{"formula": "a-SiO2 (4.1 OH/nm²)", "case": "reaction O-H* + Ge2H6 → O-GeH3* + GeH4, 1.45 nm² cell", "xc": "r²SCAN+rVV10", "remark": "one patch of a glass that a learned potential made; the slab has a lower form", "H-Ge distance at the transition state (a bond that the reaction forms) [Å]": 2.15, "Ge-O distance at the transition state (a bond that the reaction forms) [Å]": 2.05, "O-H distance at the transition state (a bond that the reaction breaks) [Å]": 1.04, "Ge-Ge distance at the transition state (a bond that the reaction breaks) [Å]": 2.93, "lower bound on the transition state's imaginary frequency [cm-1]": 260}
{"formula": "otherwise bare Si(001)-2×1 with a single-atomic-layer Ge termination", "case": "reaction AsH2* → AsH* + H* (decomposition of an adsorbed fragment; the group's H moves to a surface Ge atom that is three or more bonds from its site, and its As atom bonds to a surface Ge atom that is two bonds from its site) at the two atoms of one dimer (Ge-AsH2 and Ge-H), 2.36 nm² cell", "xc": "r²SCAN+rVV10", "remark": "other bonds change too; the saddle covers only part of the step", "H-Ge distance at the transition state (a bond that the reaction forms) [Å]": 1.79, "As-Ge distance at the transition state (a bond that the reaction forms) [Å]": 3.57, "As-H distance at the transition state (a bond that the reaction breaks) [Å]": 2.06, "lower bound on the transition state's imaginary frequency [cm-1]": 924}
{"formula": "Cl-covered Ge(110)", "case": "reaction SiH2Cl2(g) + Cl* → H* + SiHCl3(g) (exchange with a surface group; the two bonds swap partners) at a surface Ge atom, 1.36 nm² cell", "xc": "r²SCAN+rVV10", "remark": "includes the strain of a crowded layer", "H-Ge distance at the transition state (a bond that the reaction forms) [Å]": 1.73, "Si-Cl distance at the transition state (a bond that the reaction forms) [Å]": 2.27, "H-Si distance at the transition state (a bond that the reaction breaks) [Å]": 1.79, "Ge-Cl distance at the transition state (a bond that the reaction breaks) [Å]": 2.36, "lower bound on the transition state's imaginary frequency [cm-1]": 133}